Computed values

| formula | system | theory | remark | equilibrium charge state for any Fermi level position in the Ge gap [e] |
|---|---|---|---|---|
| O dangling bond (backed by one Ge) near the interface of GeO2 on Ge(001) | at a depth of 5.0 Å in amorphous GeO2 from interface 2 | TASK | one site in one model; shallow levels aren't counted | -1 |